Computed values

r2SCAN + spin-orbit coupling gives the Cr-Rh-Ir compound CrRh5Ir2 [I4/mmm] a MAE density of 1.70 MJ/m³, a magnetic anisotropy energy (MAE) of 1.2 meV per magnetic atom and a spin-only magnetisation of 0.15 T.
r2SCAN+rVV10 predicts that the potassium thallium cerium selenide K2TlCeSe4 [P2/m] has a g(E_F) of 0.77 per eV per atom.
r2SCAN predicts that Rb2ZrW3O12 [R-3m] has an E_above_hull of 20 meV/atom, a cohesive energy E_c of 6.21 eV/atom, a theoretical density of 5.92 g/cm^3 and a SOC-corrected formation energy of -2.579 eV/atom.
r2SCAN gives BaSr2In2O6 [I4/mmm] an average net Bader charge per Ba atom of 1.55 e, an average net Bader charge per Sr atom of 1.61 e, an average net Bader charge per In atom of 1.83 e and an average net Bader charge per O atom of -1.41 e.